Calculations on ZrMoSi (Pnma) (r²SCAN meta-GGA geometry, axes labelled c, a, b from longest to shortest) with r2SCAN with spin–orbit coupling yield a mean Fermi velocity v_F of 3.85 ×10⁵ m/s. With GGA-PBEsol, we obtain for Li₂MgIn (Fm-3m) (relaxed using the r2SCAN functional) a mean Fermi velocity v_F of 10.1 ×10⁵ m/s. Calculations on Pd5Pb3 (C2/c) (r2SCAN structure, axes c < b < a) with HSE yield a mean Fermi velocity v_F of 5.66 ×10⁵ m/s. With GGA-PBEsol, we obtain for NaTl (Fd-3m) (relaxed using the r2SCAN functional) (remark: the lattice has imaginary phonons at 295 K in one or more functionals) a mean Fermi velocity v_F of 7.26 ×10⁵ m/s. With LAK, we obtain for β-ZrSi (Cmcm) (r2SCAN structure, axes c < a < b) a mean Fermi velocity v_F of 6.46 ×10⁵ m/s. Calculations on NaTl-type LiIn (relaxed using the r2SCAN functional) with r2SCAN with spin–orbit coupling (remark: the lattice has imaginary phonons at 295 K in one or more functionals) yield a mean Fermi velocity v_F of 7.26 ×10⁵ m/s. Calculations on LiBaGe₂ (Pnma) (r²SCAN meta-GGA geometry, axes labelled c, a, b from longest to shortest) with r2SCAN with spin–orbit coupling yield a mean Fermi velocity v_F of 6.57 ×10⁵ m/s. Calculations on BaGaGe (P6₃/mmc) (relaxed using the r2SCAN functional) with LAK yield a mean Fermi velocity v_F of 4.88 ×10⁵ m/s. Calculations on Y₃Ag₃Ga₈ (Immm) (r2SCAN-relaxed structure, a < b < c) with r2SCAN with spin–orbit coupling yield a mean Fermi velocity v_F of 6.08 ×10⁵ m/s. With HSE, we obtain for Mg₃Pt₂Al (Fd-3m) (relaxed using the r2SCAN functional) a mean Fermi velocity v_F of 7.35 ×10⁵ m/s. Calculations on KIn₄ (I4/mmm) (relaxed using the r2SCAN functional) with GGA-PBEsol yield a mean Fermi velocity v_F of 9.58 ×10⁵ m/s. With HSE, we obtain for L12 PdCu₃ (relaxed using the r2SCAN functional) a mean Fermi velocity v_F of 11.1 ×10⁵ m/s.